Simulation summary

HfZr₂Nb₂O₁₀ (R-3m), (0001) in-plane biaxial strain of +2% | SevenNet-0 (machine-learned potential) | energy relative to the unstrained cell 6.384 meV/atom | mean in-plane stress, positive in tension 4.608 GPa
hexagonal InGaO3 (P63/mmc) | DFT (PBEsol) | lowest optical phonon at the zone centre (negative if imaginary) 82.20 cm⁻¹ | mean electronic relative permittivity 4.545